MgSn2Zn3S3Se3 [P31m]
functional: PBE
remark: doubtful: the cell and its end members may not have kept one structure
energy of mixing from MgZnSSe and SnZnSSe in the P3m1 structure: 64.41 meV/atom